DFT results

1. GaAlO₃ [Cm, no. 8], +1.2% shear, axes [001] and [010]: SevenNet-0 (machine-learned potential) strain energy 0.210 meV/atom, shear stress component 0.546 GPa
2. nickel(II) oxide [R3̄m, no. 166], -2.4% strain applied along the [0001] axis: MACE-MPA-0 (machine-learned potential) strain energy 4.793 meV/atom, uniaxial normal stress (compression negative) -6.394 GPa
3. zinc-blende boron phosphide, uniaxially strained by +3% along [111], zero transverse strain: r2SCAN strain energy 13.41 meV/atom, uniaxial normal stress (compression negative) 11.93 GPa
4. ScSn₃Si₄ [Pm3̄m, no. 221], +1.5% biaxial (001) strain at constant perpendicular cell length: PET-OMat-S (machine-learned potential) strain energy 3.543 meV/atom, average in-plane stress (tensile positive) 1.546 GPa
5. Sb₂SSeI₂ [Pmn2₁, no. 31], uniaxially strained by +2.4% along [010], zero transverse strain: MACE-MPA-0+D3(BJ) (machine-learned potential) strain energy 1.644 meV/atom, uniaxial normal stress (compression negative) 0.677 GPa
6. Ba3Al2TiO8 [Cm], +1% biaxial strain in the (001) plane, other dimensions held: MACE-MPA-0 (machine-learned potential) strain energy 1.292 meV/atom, average in-plane stress (tensile positive) 1.285 GPa
7. Pb₂BiNbO₆ [Amm2, no. 38], -2% (010) biaxial strain: RPBE (remark: doubtful: it relaxed to a cell whose proportions differ from the given one's by over 8%) strain energy 3.459 meV/atom, average in-plane stress (tensile positive) -1.454 GPa
8. InGaPAs [Pmm2, no. 25], +2.4% strain applied along the [010] axis: AM05 strain energy 4.172 meV/atom, uniaxial normal stress (compression negative) 2.248 GPa